Calculated properties

Task: estimate the optB88-vdW result for K substituting for Rb in RbCuC2 (space group P42/mmc) (1 in 8) (remark: doubtful: it includes the strain energy of another functional's geometry).
Answer: substitution energy 0.03 eV

Task: estimate the LDA+SOC result for the tin monoarsenide (100) surface (space group I4mm) (9.9 Å thick film).
Answer: electronic DOS in a window of about ±0.2 eV centered on the Fermi energy 0.589 states/eV per atom

Q: What does DFT-r2SCAN give for the NiFeY₂Ge₄ (010) surface (space group Amm2) (6.1 Å thick film)?
A: The ⟨d_NN⟩ is 2.502 Å, the film thickness t from the outermost nuclear positions is 4.870 Å and the minimum interatomic distance is 2.281 Å.

Q: What does r2SCAN+rVV10 give for a neutral F interstitial (Fᵢ) in manganese(IV) oxide (space group Fd-3m) (24 atoms per supercell) (remark: not the ground state)?
A: The net μ_spin per cell is 25 μB and the largest local magnetic moment (spin contribution) is 2.717 μB.

Task: estimate the r2SCAN+SOC result for Ge substituting for Ga in ScGaAl (space group P-6m2) (1 in 12).
Answer: electronic DOS in a window of about ±0.4 eV centered on the Fermi energy 0.339 states/eV per atom

Task: estimate the DFT-r2SCAN result for a neutral In monovacancy (V(In)) (4-fold site) in In₇Ni₃ (space group Im-3m) (40-atom supercell, Ni-rich conditions).
Answer: ΔE_f 1.63 eV

Q: What does SevenNet-l3i5 (machine-learned potential) give for the ZnCoLa (10-10) surface (space group P-62m) (12.1 Å thick film)?
A: The E_surf is 0.81 J/m².

Q: What does r2SCAN50 give for I at the Se position (I(Se)) in Zn₅CdSeTe₅ (space group P3m1) (1-in-4 replacement)?
A: The calculated HOMO-LUMO energy gap ΔE_HL is 1.789 eV and the largest local magnetic moment (spin contribution) is 0.054 μB.